formula	symmetry	method	result
KTlIn2Cl4	P2/m	r2SCAN+rVV10	effective electron mass in the b direction 0.27 m₀; electron effective mass along [101] 0.34 m₀; electron effective mass along [10−1] 0.89 m₀
La3Cu2In3	P-62m	r2SCAN	ε_1 at 633 nm -6.9; absorptive part ε_2 of the complex permittivity for 633 nm light 19
Ti3Ta2Nb7	Immm	r2SCAN	density of states at the Fermi energy 1.47 per eV per atom
SmCoO3	Pnma	r2SCAN+U shifted to the HSE06 gap	refractive index for 589 nm light polarised parallel to the a-axis 2.54; refractive index n along [010] at λ = 589 nm 2.51; n (E ∥ c, λ = 589 nm) 2.54